Computed values

| crystal | case | functional | remark | quadrupole coupling C_Q of ¹⁷O [MHz] | field-gradient asymmetry η |
|---|---|---|---|---|---|
| amorphous In-Ga-O with In:Ga = 1:5 | O atom (bonded to 1 In and 2 Ga at 1.84 to 2.14 Å) (the higher in coupling of 2 such), undefected host, quenched structure no. 3 | r²SCAN | such values missed their lab check; a learned potential made the glass | 5.86 | 0.24 |